DFT results

Formula; Symmetry; Case; Functional; Remark; Substitutional energy [eV]
cubic C4NbTa3; Pm-3m; W at the Nb position (W_Nb), sublattice concentration 1/4; PET-MAD-S 1.6 (machine-learned potential); -; 1.8
rhombohedral Mg4O5Zn; R-3m; Au at the Mg position (Au_Mg) (site 2 of 2), sublattice concentration 1/16; vdW-DF-C09; doubtful: it includes the strain energy of another functional's geometry; 7.7
rhombohedral Cd2GeO6Sn; R3; Sb at the Ge position (Sb_Ge), sublattice concentration 1/4; SevenNet-l3i5 (machine-learned potential); -; 0.4
tetragonal CGeSn2; P-4m2; Sb at the Ge position (Sb_Ge), sublattice concentration 1/8; PBE; -; 0.5